First-principles data

hexagonal W7MoSe16 (space group P-6m2, #187) was studied in r2SCAN+rVV10, where its hole effective mass in the ab plane equals 0.80 m_0 and its c-axis hole effective mass equals 1.0 m_0.